Computed values

| Formula | System | Method | Remark | Result |
|---|---|---|---|---|
| sp²-hybridized amorphous BN | one Ne atom | rev-vdW-DF2 on r2SCAN+rVV10 geometries | not checked against measurements; the glass is a bond-switching model; in some cells counted from a lower form of the glass | energy barrier for diffusion along the easiest path through the glass (highest point minus lowest-energy site, median of 5 supercells) 1.66 eV |
| Si46N32C26H28 model of a-SiCN:H at 21 at% H | one Ne atom | rev-vdW-DF2 on r2SCAN+rVV10 geometries | not checked against measurements; the glass is a bond-switching model; in some cells the top is approximate, as no saddle converged, or counted from a lower form of the glass | energy barrier for diffusion along the easiest path through the glass (highest point minus lowest-energy site, median of 5 supercells) 1.24 eV |
| amorphous SiBCN containing 8 atomic percent hydrogen (modeled as Si28B24N54C8H10) | one Kr atom, one cell's bottleneck, 8 Si/3 B/11 N ring, center 1.94 Å from nearest pristine-glass atom, min. contact 2.37 Å (Kr–H) | r2SCAN+rVV10 | not checked against measurements; the glass is a bond-switching model; counted from a lower form of the glass | migration energy Em (deepest site to the peak of the lowest-barrier path across the glass) 2.49 eV |